DFT results

- CmO₂ (space group Fm3̄m, no. 225): GGA-PBEsol (remark: doubtful) electronic density of states near the Fermi level (within about 0.2 eV) 0.695 states/eV per atom, Fermi velocity averaged over the Fermi surface 1.914 10⁵ m/s, degree of spin polarisation around EF 100 %
- YPd₂ intermetallic (space group Fd3̄m, no. 227): HSE electronic density of states near the Fermi level (within about 0.2 eV) 0.288 states/eV per atom
- W₂Co₂NiRh intermetallic (space group C2, no. 5), biaxially strained by +1.6% in the (001) plane: optB88-vdW electronic density of states near the Fermi level (within about 0.2 eV) 1.034 states/eV per atom
- Co₃Pd₂ intermetallic (space group P4/mmm, no. 123): GGA-PBEsol electronic density of states near the Fermi level (within about 0.2 eV) 1.166 states/eV per atom, degree of spin polarisation around EF -72.54 %, arithmetic mean of the Voigt and Reuss shear moduli 101.2 GPa, Young's modulus (Voigt–Reuss–Hill average) 262.8 GPa, C11 385.2 GPa, C12 95.97 GPa
- La₄Ir₃Sn intermetallic (space group Pmm2, no. 25), at p = 3 GPa: vdW-DF-cx electronic density of states near the Fermi level (within about 0.2 eV) 0.616 states/eV per atom
- calcium titanium hydride (CaTiH₄) (space group R3̄m, no. 166), with the lattice vectors of SrTiH₄: optB88-vdW electronic density of states near the Fermi level (within about 0.2 eV) 0.386 states/eV per atom
- Zn2GaGe (space group Pmma): HISS electronic density of states near the Fermi level (within about 0.2 eV) 0.302 states/eV per atom
- SrAuAs (space group P-6m2), +2.4% biaxial strain in the (0001) plane, other dimensions held: GGA-PBEsol electronic density of states near the Fermi level (within about 0.2 eV) 0.214 states/eV per atom, Fermi velocity averaged over the Fermi surface 3.709 10⁵ m/s, E_strain 16.78 meV/atom, average of the two in-plane principal stresses (tension taken as positive) 4.383 GPa
- Fe2PtAl3 (space group P4/mmm), +1% uniaxial strain along [100]: HSEsol electronic density of states near the Fermi level (within about 0.2 eV) 0.250 states/eV per atom, maximum local spin moment 0.027 μ_B
- ZrNbSi2 (space group P-6m2), at 5 GPa: GGA-PBEsol electronic density of states near the Fermi level (within about 0.2 eV) 0.472 states/eV per atom, Fermi velocity averaged over the Fermi surface 5.462 10⁵ m/s
- Pd₇Sn₃ intermetallic (space group C2/m, no. 12), biaxially strained by +3% in the (001) plane: MN15-L electronic density of states near the Fermi level (within about 0.2 eV) 0.376 states/eV per atom
- platinum tantalum fluoride (PtTaF₆) (space group Fm3̄m, no. 225): DFT-LDA electronic density of states near the Fermi level (within about 0.2 eV) 0.866 states/eV per atom
- NiCu3InBi (space group P3m1): revTPSS electronic density of states near the Fermi level (within about 0.2 eV) 0.426 states/eV per atom
- Pt₃PdCo₄ intermetallic (space group P4mm, no. 99), FM state: HSE electronic density of states near the Fermi level (within about 0.2 eV) 0.374 states/eV per atom, degree of spin polarisation around EF -40.82 %, maximum local spin moment 2.378 μ_B
- silver aluminum telluride (AgAl₂Te₄) (space group P4̄2m, no. 111): DFT-LDA electronic density of states near the Fermi level (within about 0.2 eV) 0.445 states/eV per atom, arithmetic mean of the Voigt and Reuss shear moduli 13.35 GPa, Young's modulus (Voigt–Reuss–Hill average) 35.80 GPa, C11 52.84 GPa, C12 38.45 GPa, C13 25.82 GPa
- VCo3 (space group Pm-3m), +1.6% biaxial strain in the (001) plane: DFT-LDA electronic density of states near the Fermi level (within about 0.2 eV) 0.892 states/eV per atom, Fermi velocity averaged over the Fermi surface 2.759 10⁵ m/s, E_strain 7.332 meV/atom, average of the two in-plane principal stresses (tension taken as positive) 7.126 GPa
- molybdenum chromium titanium nitride (Mo₂CrTiN₄) (space group P3̄m1, no. 164): HSE electronic density of states near the Fermi level (within about 0.2 eV) 0.363 states/eV per atom, arithmetic mean of the Voigt and Reuss shear moduli 229.8 GPa, Young's modulus (Voigt–Reuss–Hill average) 561.0 GPa, C11 609.9 GPa, C12 194.3 GPa, C13 156.1 GPa
- Nb₂Cr₃Ru intermetallic (space group R3̄m, no. 166): GGA-PBEsol electronic density of states near the Fermi level (within about 0.2 eV) 1.514 states/eV per atom
- TaRu₂Al₆ intermetallic (space group Fmmm, no. 69): GGA-PBEsol electronic density of states near the Fermi level (within about 0.2 eV) 0.839 states/eV per atom
- TaCo₄Al₃ intermetallic (space group I4/mmm, no. 139): r2SCAN+SOC electronic density of states near the Fermi level (within about 0.2 eV) 0.271 states/eV per atom, maximum local spin moment 0.739 μ_B, maximum absolute site-resolved orbital moment m_orb 0.018 μ_B
- titanium molybdenum nitride (Ti₂MoN₃) (space group Immm, no. 71), at p = 3 GPa: LAK electronic density of states near the Fermi level (within about 0.2 eV) 0.402 states/eV per atom
- iridium palladium germanide (IrPdGe) (space group P4/nmm, no. 129): GGA-PBEsol electronic density of states near the Fermi level (within about 0.2 eV) 0.695 states/eV per atom
- ruthenium boride (Ru₂B₃) (space group P6₃/mmc, no. 194), biaxially strained by +2% in the (112̄0) plane: GGA-PBEsol electronic density of states near the Fermi level (within about 0.2 eV) 0.221 states/eV per atom, E_strain 15.57 meV/atom, average of the two in-plane principal stresses (tension taken as positive) 13.36 GPa
- PrRhNiGeSb (space group P4/nmm, no. 129): PBEsol+SOC electronic density of states near the Fermi level (within about 0.2 eV) 2.093 states/eV per atom, maximum local spin moment 1.863 μ_B, maximum absolute site-resolved orbital moment m_orb 1.772 μ_B
- CoNi₂AuIn₂ intermetallic (space group P4̄m2, no. 115): HSE (remark: not the ground state) electronic density of states near the Fermi level (within about 0.2 eV) 0.394 states/eV per atom, degree of spin polarisation around EF -5.83 %, maximum local spin moment 2.011 μ_B
- A15 Ta₃Sn, uniaxial strain ε = +1% along [111]: OFR2 electronic density of states near the Fermi level (within about 0.2 eV) 1.125 states/eV per atom
- ordered Hf₀.₂Zr₀.₈Zn (space group P4/mmm, no. 123): r²SCAN electronic density of states near the Fermi level (within about 0.2 eV) 0.250 states/eV per atom
- Ti₅ZnGa₂ intermetallic (space group I4/mmm, no. 139): GGA-PBEsol electronic density of states near the Fermi level (within about 0.2 eV) 0.929 states/eV per atom
- PtAgCuAl₅ intermetallic (space group P3m1, no. 156): DFT-LDA electronic density of states near the Fermi level (within about 0.2 eV) 0.270 states/eV per atom
- FeIr₈ intermetallic (space group I4/mmm, no. 139): PBEsol+SOC electronic density of states near the Fermi level (within about 0.2 eV) 0.976 states/eV per atom, maximum local spin moment 2.245 μ_B, maximum absolute site-resolved orbital moment m_orb 0.098 μ_B
- Ta2RuPt (space group Cmmm): GGA-PBEsol electronic density of states near the Fermi level (within about 0.2 eV) 0.563 states/eV per atom
- Ti3Mn2Pd (space group P4/mmm): GGA-PBEsol (remark: doubtful: the average over energy may be far from the value at the Fermi level itself, and can even change the other way) electronic density of states near the Fermi level (within about 0.2 eV) 0.465 states/eV per atom